- Ga5InPd (P4/mmm): r²SCAN enthalpy of formation -0.05 eV atom⁻¹
- Ir3Sc2Y (P4/mmm): r²SCAN enthalpy of formation -1.01 eV atom⁻¹
- Co9Cu3O16 (C222): r²SCAN+U enthalpy of formation -1.15 eV atom⁻¹
- MnBiLi3O6 (C2): r²SCAN+U enthalpy of formation -1.78 eV atom⁻¹
- Sn8AlSr4 (Pmm2): r²SCAN enthalpy of formation -0.43 eV atom⁻¹
- CuPbKBr5 (C2/c): r²SCAN+U+rVV10 enthalpy of formation -0.99 eV atom⁻¹
- Sn3Ba2Sb6 (Pnma): r²SCAN+rVV10 enthalpy of formation -0.53 eV atom⁻¹
- CoFeLa2 (R3m): r²SCAN+rVV10 enthalpy of formation 0.07 eV atom⁻¹
- Be5Rh6Ta (Immm): r²SCAN enthalpy of formation -0.68 eV atom⁻¹
- CuCeRbBr6 (P-1): r²SCAN+rVV10 enthalpy of formation -1.50 eV atom⁻¹
- antiperovskite AuK3O: r²SCAN+rVV10 enthalpy of formation -0.81 eV atom⁻¹
- Zn2Mg9Ca3 (Immm): r²SCAN enthalpy of formation -0.04 eV atom⁻¹